metal-insulator-metal stack (monoclinic HfO2(001), TaC(001) electrodes), Hf atom (bonded to 4 O at 1.93 to 2.28 Å and 1 C at 2.38 Å; 2.5 Å into the monoclinic HfO2(001) from the electrode's outer plane) in a stack by PBEsol ΔSCF on r²SCAN geometries (remark: atoms' shifts narrowly missed their lab check; one small model of the interface; a final state screened by an electron from the metal, up to 1 eV under the poorly screened one; the oxide's binding energies are probably too high) => offset of the solid's Fermi-referenced Hf 4f binding energy from the vacuum-referenced Hf 4f ionization energy of gaseous HfF4 -8.70 eV
m-HfO2(010) with TiN(001) top and bottom electrodes, Hf atom (bonded to 5 O at 2.00 to 2.13 Å and 2 N at 2.19 to 2.62 Å; bonded to the added N; 2.7 Å into the monoclinic HfO2(010) from the electrode's outer plane) at interstitial N (2.1 Å into the monoclinic HfO2(010) from the electrode's outer plane) in a stack by r²SCAN ΔSCF (remark: atoms' shifts narrowly missed their lab check; one small model of the interface; the stack has a lower, rebuilt form; includes a wider rearrangement of the stack; atoms move off their sites; a final state screened by an electron from the metal, up to 1 eV under the poorly screened one; the oxide's binding energies are probably too high) => offset of the solid's Fermi-referenced Hf 4f binding energy from the vacuum-referenced Hf 4f ionization energy of gaseous HfF4 -8.95 eV
monoclinic HfO2(010) between Pt(111) electrodes, Hf atom (bonded to 7 O at 2.00 to 2.27 Å; 5.2 Å into the monoclinic HfO2(010) from the electrode's outer plane) in a stack by r²SCAN ΔSCF (remark: atoms' shifts narrowly missed their lab check; one small model of the interface; the oxide's binding energies are probably too high) => offset of the solid's Fermi-referenced Hf 4f binding energy from the vacuum-referenced Hf 4f ionization energy of gaseous HfF4 -8.89 eV
amorphous HfO2 and amorphous SiO2 between TiN(001) electrodes with 1.7 more O per nm², Hf atom (bonded to 6 O at 2.00 to 2.25 Å; bonded to the added O; 2.9 Å into the amorphous HfO2 from the electrode's outer plane) at interstitial O (2.0 Å into the amorphous HfO2 from the electrode's outer plane) in a stack by LAK ΔSCF on r²SCAN geometries (remark: atoms' shifts narrowly missed their lab check; one small model of the interface; includes a wider rearrangement of the stack; atoms move off their sites; a final state screened by an electron from the metal, up to 1 eV under the poorly screened one; the oxide's binding energies are probably too high) => offset of the solid's Fermi-referenced Hf 4f binding energy from the vacuum-referenced Hf 4f ionization energy of gaseous HfF4 -8.12 eV